According to HSE06 hybrid DFT, interstitial O in the SiO₂/Si(001) interface region (0.4 Å on the Si side of interface 1, coordinated by 2 Si at charge +2 and by 2 Si at charge -2) (remark: one site in one model; one charge is only metastable; includes a wider rearrangement of the stack; the defect moves or rebonds away from this site; its depth differs with its charge; this method missed its lab check) has a vertical CTL (+2 → +1) referenced to the Si VBM of 0.38 eV, a Franck-Condon relaxation energy in charge state +1 after the vertical transition from +2 of 0.47 eV and a configuration-coordinate difference ΔQ between the +2 and +1 charge states of 3.0 amu^½ Å.